Simulation summary

Ca2In8Zn in P4/mmm was studied in r²SCAN, where its distance to the convex hull equals 42 meV per atom.